Rh$_8$Ca$_3$B$_6$ [No. 69] (r²SCAN geometry, a < b < c setting) was studied in r2SCAN + Boltzmann transport with a constant mean free path (remark: not checked against measurements), where its three-axis-averaged transverse orbital Δρ/ρ(0) at Bℓ = 100 T nm (ℓ the mean free path) equals 2.3 %, its three-axis-averaged transverse orbital Δρ/ρ(0) at Bℓ = 1000 T nm (ℓ the mean free path) equals 63 %, its longitudinal Lorentz-force magnetoresistance Δρ/ρ$_0$ (three-axis mean, B × mean free path = 100 T nm) equals 0.53 % and its longitudinal Lorentz-force magnetoresistance Δρ/ρ$_0$ (three-axis mean, B × mean free path = 1000 T nm) equals 9.9 %.
H$_2$O adsorbed on the Co (0001) facet was studied in rev-vdW-DF2 (remark: this method missed its lab check on binding energies), where its adsorption Gibbs free energy ΔG$_{ads}$(T, p) at T = 200 °C and p = 10 Pa, harmonic approximation equals 0.61 eV, its adsorption Gibbs free energy ΔG$_{ads}$(T, p) at T = 300 °C and p = 10 Pa, harmonic approximation equals 0.82 eV and its adsorption Gibbs free energy ΔG$_{ads}$(T, p) at T = 400 °C and p = 10 Pa, harmonic approximation equals 1.02 eV.
Within RPBE//rev-vdW-DF2, dissociation of adsorbed CH$_2$CCHCHCHCHCHCH into CHCHCHCHCHCHCCH* and H* on Al-terminated θ-CuAl$_2$(001) is found to have an activation energy from the adsorbed reactant of 1.90 eV.
An isolated 1.18 nm thick (111) slab of scandium trialuminide [No. 221] (5 atomic planes, ordered array of 3.5 H adatoms per nm² on the upper surface) was studied in r²SCAN (remark: this method missed its lab check on elements' work functions), where its mean work function φ (upper and lower surfaces) equals 4.22 eV.
an O vacancy near the interface of SiO2 on 4H-SiC(11-20) (0.0 Å into the amorphous SiO2 from interface 1, total charge 0, reaction: Si-Si + H2 → Si-H + H-Si) was studied in HISS (remark: one path at one site in one model; may include a change elsewhere in the stack; not checked against measurements), where its relative energy of the transition state (zero: separated neutral site and H$_2$ gas molecule) equals 2.38 eV and its relative energy of the final state (zero: separated neutral site and H$_2$ gas molecule) equals 0.27 eV.
Within rev-vdW-DF2, Rh(acac)(CO)2 adsorbed on Rh(111) precovered with 1.3 acac per nm² (1.57 nm² cell, acac: acetylacetonate) is found to have a maximum Rh-C bond length within the adsorbate of 2.03 Å.
The reaction Hf(NMe2)4 → C8H23HfN4* + H* (by C-H scission; Hf(NMe2)4 = tetrakis(dimethylamido)hafnium) at a full inhibitor layer of butanal (bound by butanal → C4H7O* + ½ H2; 4.0 per nm²), less one molecule per cell, on bare W(110) (1.48 nm² cell) was studied in rev-vdW-DF2//r2SCAN+rVV10 (remark: not checked against measurements), where its apparent barrier (transition state vs. separated reactants) equals -0.20 eV, its ΔE‡ (from the adsorbed state) equals 0.74 eV, its ΔE$_{TS}$, inhibited minus uninhibited surface, each at its best site equals 2.84 eV and its energy change of reaction from isolated reactants to adsorbed products equals -1.01 eV.
In experiments on Ge (Fd-3m), the defect level below the conduction band is 0.201 eV (for Ti, double acceptor, -/2-, substitutional, enthalpy corrected for capture barrier, DLTS). Within r²SCAN, Ti on Ge's site in diamond-cubic Ge [Fd-3m] (net spin 1 μB at charge -1 and 2 μB at charge -2, in a metastable form at charge -1) (remark: it has rearranged away from the named sites; a lower state was found; one charge would lose its carrier to a band; this level is far from its measurements; this method missed its lab check) is found to have a trap level E$_t$ − E$_v$ (-/2-) of 0.67 eV and a trap depth E$_c$ − E$_t$ (-/2-) of -0.23 eV.
Within CCSD(T)//ωB97X-D3(BJ), the gas-phase dissociative ionization e⁻ + BiMe → Bi⁺ + CH3 + 2 e⁻ (remark: not checked against measurements; an atom's spin-orbit lowering may be too small) is found to have a reaction threshold energy from thermochemistry at 0 K of 8.96 eV.
Within r2SCAN+rVV10, the band of the bend of GeH bonded to B, Ge and two Si (2 modes per cell) at the reacting site after the step BH3(g) → BH2* + H* (at the two atoms of one dimer (bare Ge and bare Ge)) on adsorbate-free Si(001)-(2x1) (2.4 nm² surface cell) (remark: not checked against measurements; this method's intensities are noisy on Si and Ge, and weak ones by twofold or more; the product may have lower forms) is found to have a surface-normal component of the infrared intensity per cell of 0.3 km/mol.
the unimolecular decomposition of Nb(O)H2(g) to NbH2(g) and O(g) was studied in r2SCAN-D4//ωB97X-D3(BJ) (remark: not checked against measurements), where its bond dissociation energy at 0 K equals 7.83 eV.
Within LAK on r2SCAN geometries, a Zn atom (bonded to 4 O; 3.84 Å from the defect) at an O vacancy (charge 0; the missing O was bonded to 1 Ga and 2 Zn; nearest metals Zn at 1.6 Å, Ga at 1.7 Å, Zn at 1.8 Å, Zn at 2.7 Å and Zn at 3.3 Å) in amorphous-phase InGaZnO$_4$ (remark: such values missed their lab check; a learned potential made the glass) is found to have an electric quadrupole interaction constant C_Q(⁶⁷Zn) of 24.1 MHz.